{"formula": "rhombohedral Zr₃Te₅Se", "sg": "R3", "xc": "HSE06+D3(BJ)", "atomic volume [Å^3/atom]": 27}
{"formula": "orthorhombic In₃BP₂Sb₂", "sg": "Pmm2", "xc": "optPBE-vdW", "atomic volume [Å^3/atom]": 27}